{"compound": "wurtzite BeO", "space_group": "P63mc", "system": "vacancy on O's site, charge +2, no free-carrier scattering, averaged over directions", "method": "HSE06 (partly with r2SCAN force constants) + T-matrix and Boltzmann transport", "remark": "the same calculation in r2SCAN missed its lab check on dopants that give free carriers; the defect's scattering is probably a little low; a lower structure may have been missed; this charge state may not be the stable one", "threshold defect concentration (lowering the lattice thermal conductivity at 300 K by 10%) [cm⁻³]": 6.3e+18, "threshold defect concentration (lowering the lattice thermal conductivity at 300 K by 50%) [cm⁻³]": 7.4e+19}
{"compound": "zinc-blende GaP", "space_group": "F-43m", "system": "W on Ga's site, charge +1, 2 unpaired electrons, no free-carrier scattering", "method": "r2SCAN + T-matrix and Boltzmann transport", "remark": "this method missed its lab check on dopants that give free carriers; the defect's scattering is probably a little low; leaves out scattering by the defect's spin or reorientation", "threshold defect concentration (lowering the lattice thermal conductivity at 300 K by 10%) [cm⁻³]": 2.2e+18, "threshold defect concentration (lowering the lattice thermal conductivity at 300 K by 50%) [cm⁻³]": 3.7e+19}